Computed values

1. Nb8W2Mo (C2/m), (110) surface, 8.5 Å film: MACE-MPA-0 (machine-learned potential) surface energy 2.60 J/m²
2. GeSiTa14 (Cmmm): AM05 calculated energy band gap 0.00 eV
3. Ca6SnSiNF (F-43m): BEEF-vdW (remark: doubtful: the gap is so narrow that the bands may be inverted) effective mass of electrons 0.06 m0
4. Ag2GeMgTe4 (I-42m), Ge_Mg^{×} center, 32-atom supercell, referenced to the pure elements: PET-OMat-S+D3(BJ) (machine-learned potential) defect formation energy 1.89 eV
5. AgF4Pd (P21/c), (001) surface, t_film = 8.4 Å: DFT (r2SCAN) (remark: doubtful: a missing or small moment may come from starting with too little spin, or none) electronic DOS in a window of about ±0.2 eV centered on the Fermi energy 0.724 states/eV per atom
6. InTe (C2/m), neutral In vacancy (site 1 of 3), 36-atom cell, In-rich: MACE-MPA-0+D3(BJ) (machine-learned potential) defect formation energy 1.95 eV
7. AgCdLiSe4Si (I-4): MGGAC orientationally averaged effective hole mass (harmonic average) 1.058 m0, median optical excitation energy 6.546 eV
8. CsKO (C2/m): DFT (r2SCAN) (remark: doubtful: it relaxed to a cell whose proportions differ from the given one's by over 8%) polycrystalline shear wave velocity 1.138 km/s, θD from elastic constants 121.3 K